Crystal	Method	Interfacial energy [J/m²]
V₃Ir/Ge(110) interface	r²SCAN	1.17